Computed values

formula; system; theory; remark; distance from the Cu atom to its nearest neighbour, S (charge 0) [Å]; displacement of the Cu atom from the lattice site (charge 0) [Å]; distance from the Cu atom to its nearest neighbour, S (charge -1) [Å]; displacement of the Cu atom from the lattice site (charge -1) [Å]; distance from the Cu atom to its nearest neighbour, S (charge -2) [Å]; displacement of the Cu atom from the lattice site (charge -2) [Å]
2H-moly disulfide; copper-for-molybdenum substitution; DD-RSH-CAM; this charge state isn't settled; 2.31; 0.37; 2.32; 0.36; 2.33; 0.29